Crystal, Space group, System, Functional, Remark, Result
non-crystalline HfO2 carrying 6.7 OH per nm² of surface, -, "Cl atom (in AlCl2; bonded to Al) of the adsorbed product of the step O-H* + AlCl3 → O-AlCl2* + HCl, coverage 0.84 per nm²", PBEsol ΔSCF on r2SCAN+rVV10 geometries, "its lab check passed, but had no case like this; one small patch, and a learned potential made the glass; the product may have lower forms", "Cl 2p3/2 BE (vs. E_vac of the adsorbate-free surface, one-point calibration to experiment) 203.51 eV"
the aqueous cleavage of the Ge-Ge bond of Ge(GeH3)(OH)2-GeH3 (a cluster model of germanium) by OH⁻, -, "no further explicit waters, etchant at 1 mol/L, associative path", LC-ωPBE-D3(BJ)/SMD//B3LYP-D4, "this method missed its lab check; with so few waters the separated reactants lie too high, so the etchant seems too reactive", "reactant-complex free energy at 25 °C, referenced to the free reactants -21.8 kJ/mol; Gibbs energy of activation for TS1 measured from the separated reactants (Ge-O formation and H transfer, 25 °C) 12.5 kJ/mol; G_rel of the 1st intermediate (adduct, T = 25 °C, referenced to separated reactants) -8.0 kJ/mol; Gibbs free energy of TS2 (Ge–Ge bond cleavage) relative to the separated reactants at 25 °C 15.6 kJ/mol; ΔG(IM2) relative to isolated reactants (bond cleaved, new group on central atom, T = 25 °C) 6.6 kJ/mol; free energy of the third activated complex (H transfer) relative to the sum of the individual reactant free energies at 25 °C 33.2 kJ/mol"
KTaO3, Pm-3m, "cleavage on the (100) plane, cubic perovskite structure, cut between atomic planes 2.00 Å apart, with K and O outermost on one side and Ta and O on the other", r2SCAN+rVV10 on r2SCAN geometries, not checked against measurements, "critical stress σc for rigid cleavage, estimated at the r²SCAN peak-stress opening 29.8 GPa"
amorphous In-Ga-Zn-O (In:Ga:Zn = 2:1:3), -, "O atom (bonded to 1 In, 1 Ga and 2 Zn; 3.71 Å from the defect) at interstitial H (charge -1; as H on metal; nearest metals In at 1.9 Å, In at 2.5 Å, In at 2.5 Å, Zn at 2.5 Å and Ga at 2.7 Å)", DFT (r2SCAN), such values missed their lab check; a learned potential made the glass; usually not the lowest form at this charge, oxygen-17 quadrupolar coupling C_Q 1.71 MHz; EFG asymmetry parameter η 0.80
N_Si + H near the Si3N4/Si(001) interface, -, 4.3 Å into the Si from interface 1, TASK, one site in one model; one charge is only metastable; the passivant doesn't stay bonded at the defect; the same calculation in HSE06 missed its lab check, Fermi energy relative to the Si VBM at which charge states +2 and 0 are equally stable -0.17 eV; Fermi energy relative to the Si VBM at which charge states +1 and 0 are equally stable -0.52 eV
"indium zinc oxide (amorphous, 1 In per 5 Zn)", -, "O atom (bonded to 2 In and 2 Zn; 3.17 Å from the defect) at an O vacancy holding one H (charge +1; as H on metal; the missing O was bonded to 2 In and 2 Zn; nearest metals Zn at 2.0 Å, In at 2.2 Å, Zn at 2.3 Å, In at 2.4 Å and In at 2.8 Å)", DFT (r2SCAN), such values missed their lab check; a learned potential made the glass, oxygen-17 quadrupolar coupling C_Q -2.51 MHz; EFG asymmetry parameter η 0.61
Ga dangling bond back-bonded to three N atoms near the interface of SiO2 on the polar faces of GaN, -, "0.7 Å into the GaN from interface 1, the Ga face, (0001), of GaN against SiO2, total charge 0, reaction: among the atoms of Ga-H + HF, a step that breaks Ga-O and F-H and forms Ga-F and H-H", HISS, "one path at one site in one model; a more direct path may be much lower; the H2 is bound to the site; an end point may not be fully relaxed; the top is that of the reactants' approach, before the bond breaks; more than one step, with one saddle converged; the path dips below its end; not checked against measurements", energy of the transition state relative to the final state 0.98 eV
gas-phase dissociative ionization e⁻ + WO2(OtBu)2 → WO(OtBu)2 + O⁺ + 2 e⁻, -, -, B2GP-PLYP-D3(BJ)//ωB97X-D3(BJ), not checked against measurements, reaction threshold energy from thermochemistry at 0 K 20.76 eV
non-crystalline InGaZnO4 carrying 6.9 OH per nm² of surface, -, "surface O atom (bonded to Ga, Zn and In, and to In of the adsorbate; 2.0 Å below the adsorbate-free surface's top heavy atom) beside the adsorbed product of the step O-In(acac)2* + H2O → O-In(OH)(acac)* + Hacac (earlier: In(acac)3 binds at O-H and loses acac as Hacac), coverage 0.86 per nm²", r2SCAN on r2SCAN+rVV10 geometries, "one small patch, and a learned potential made the glass; the surface is metastable, as it has a lower form; the product may have lower forms", ground-state Bader charge of O -1.28 e; atoms-in-molecules (AIM) charge on O with the core vacancy present and its charge counted -0.80 e
bare W(110), -, "Cl atom (bonded to Si, and to W of the surface; one of 3 alike) of intact adsorbed SiCl4, coverage 0.88 per nm²", RPBE ΔSCF on r2SCAN+rVV10 geometries, "its lab check passed, but had no case like this; at best metastable, as a reacted form is lower", "Cl 2p3/2 binding energy (referenced to the Fermi level, calibrated to one measured line) 200.63 eV"
Al(CH3CH(CH2)CH3)Cl2 adsorbed on Al-terminated D0₂₃-ZrAl3(110), -, -, RPBE//rev-vdW-DF2, the same calculation in rev-vdW-DF2 missed its lab check, "binding energy to the surface (negative if bound) -0.94 eV; reaction energy to form it from solid aluminum and gaseous CH4, HCl and H2 0.12 eV"
α-cristobalite SiO2(101) surface with 4.9 single silanol groups per nm², -, "gain peak (mostly the antisymmetric C-H stretch of CH3 bonded to C) in the infrared difference spectrum (after less before, reacting groups only, field normal to the surface, 20 cm-1 line width) of the step O-MoCl4* + AlEt3 → O-MoEtCl3* + AlEt2Cl (earlier: MoCl5 binds at O-H and loses Cl as HCl), 1.6 nm² cell", r2SCAN+rVV10, not checked against measurements; the product may have lower forms, IR intensity gained per cell (single-line equivalent at equal height) 2.0 km/mol
GaSb (F-43m) with Cd on 3.12% of the Ga sites (5.5×10²⁰ cm⁻³), -, "periodic array of neutral dopants, at the undoped r2SCAN+rVV10 lattice, no spin-orbit coupling", LAK on r2SCAN geometries, the same calculation in HSE06 missed its lab check, "theoretical ΔEg (undoped host, same hole density, jellium background) -0.005 eV; increase in the absorption threshold energy on adding the same number of holes to the undoped host in jellium 0.466 eV; optical mass of the pristine host at the same hole density with compensating jellium 0.326 m_e; unscreened Drude plasma frequency of the pure host with equivalent jellium-compensated hole doping 1.52 eV"
otherwise clean Ge(001)-2×1, -, "reaction CH2CH(CH3)2* → H* + CH2C(CH3)2(g) (β-hydride elimination; the group's β H atom goes to a surface Ge atom that is two bonds from its site) at the two atoms of one dimer (Ge-CH2CH(CH3)2 and Ge-H), 2.56 nm² cell", rev-vdW-DF2//r2SCAN+rVV10, not checked against measurements, ΔE to the non-interacting products (reaction energy) 1.59 eV; surface reaction energy excluding product desorption 0.79 eV; desorption energy of the gaseous product 0.79 eV
dissociation of adsorbed SiH3N(CH3)2 into adsorbed N(CH3)2 and SiH3 on Si-terminated NbSi2(10-12) with 6.5 preadsorbed Br atoms per nm², -, 1.53 nm² cell, harmonic transition-state theory on rev-vdW-DF2, "this method missed its lab check on clean surfaces' barriers; the surface itself rearranges; may be too fast, as any rise to the separated fragments isn't counted", "log₁₀ of the forward rate constant kf (s⁻¹) at 200 °C -9.4; log₁₀ of the forward rate constant kf (s⁻¹) at 300 °C -6.2; log₁₀ of the forward rate constant kf (s⁻¹) at 400 °C -3.9; log10 γ (reaction probability per gas-phase collision with the surface, no blocking by the layer, 300 °C) -18.9"
intermediate in the aqueous cleavage of the Ge-O bond of Ge(GeH3)3-OH (a cluster model of germanium) by acid hydrolysis with H3O⁺, -, "3 further explicit waters, etchant at 1 mol/L, associative path; at this point: adduct", ωB97M-V/SMD//B3LYP-D4, -, Ge-O Wiberg bond order (bond to the leaving group) 0.19; charge of the central Ge in Knizia's intrinsic atomic orbital scheme 0.37 e; leaving O atom charge (IAO) -0.75 e
clean Cu(100) surface, -, "band of the Cu-O stretch of O bonded to Cu and Mo (one mode per cell) at the reacting site after the step MoO2Cl2 → MoO2Cl* + Cl*, 1.0 nm² cell", DFT (PBEsol), such values missed their lab check in r2SCAN+rVV10; the product may have lower forms, wave number (harmonic) 319 cm^-1
reaction Rh(CH2CHCH2)(CO)* → Rh(CO)* + CH2CHCH2* on Al/Rh-terminated RhAl(110) precovered with 4.9 AlCl per nm², -, 1.01 nm² cell, harmonic transition-state theory on optB88-vdW//rev-vdW-DF2, the same calculation in rev-vdW-DF2 missed its lab check on clean surfaces' barriers; an adsorbed state may be short-lived, log₁₀ of the forward rate constant kf (s⁻¹) at 200 °C 8.2; log₁₀ of the forward rate constant kf (s⁻¹) at 300 °C 9.1; log₁₀ of the forward rate constant kf (s⁻¹) at 400 °C 9.7
α-Al2O3, R-3c, "osmium atom occupying an aluminum lattice site, charge +2, spin 3/2, about C3 symmetry, nucleus: Al with 6 O at 1.84 to 1.98 Å, 3.52 Å from the atom with the most spin, mean of 3 alike", hybrid DFT (HSE06), the isotropic part lacks core polarization, smallest-magnitude principal value of the ²⁷Al hyperfine tensor 0.86 MHz; aluminum-27 A-tensor principal value ranked second by magnitude 0.95 MHz; ²⁷Al principal hyperfine constant Aii (largest in magnitude) 2.71 MHz
zircon (ZrSiO4), -, "oxygen vacancy neighboring a fluorine atom occupying an oxygen lattice site, charge -2, spin 1/2, about Cs symmetry, nucleus: O with 1 Si at 1.73 Å and 2 Zr at 2.10 to 2.23 Å, 3.89 Å from the atom with the most spin, mean of 2 alike", r2SCAN on HSE06 geometries, -, eQV_zz/h at the ¹⁷O nucleus -2.75 MHz; net unpaired spin inside the atomic Voronoi polyhedron 0.011 electrons
a shorted capacitor of polar (Pca21) HfO2 (001) between Ti-ended TiN(111) electrodes, -, "8 cation planes thick, rock-salt TiN strained to fit the film, abrupt single-domain model, polarization counted from cubic fluorite, with 1/2 O added and 1/2 H added for each outermost cation at its top interface, polarized away from the top interface, planes counted from the interface that the polarization points away from", r2SCAN+rVV10, not checked against measurements, average Bader charge of the cations in cation plane 7 2.64 e; average Bader charge of the cations in cation plane 8 1.89 e
Mo, Im-3m, "ordered alloy with palladium at a site fraction x = 1/16 on the molybdenum sublattice, neutral Mo15Pd cell of symmetry Pm-3m", DFT (r2SCAN), good to about 1 Å³, ΔV per Pd atom vs. the undoped host -0.4 Å³
Ni_i in amorphous Al2SiO5, -, Fermi level at mid-gap, DFT (r2SCAN), not checked against measurements; a learned potential made the glass, stable charge state q 1 e
"aqueous etching of the B–O linkage of the cluster B(OH)F-OSi(OH)3, modelling borosilicate glass, by HF2⁻ and NH4⁺", -, "3 further explicit waters, etchant at 1 mol/L, its parts already together, associative path", ωB97M-V/SMD//B3LYP-D4, "this method missed its lab check; rough, as its top isn't a saddle", "effective activation Gibbs energy at 25 °C (maximum rise above the lowest preceding minimum, reactants and off-path minima included) 49.5 kJ/mol; log10 k (Eyring, per bond, k in s⁻¹, 25 °C, 1 M preassociated etchant) 4.1"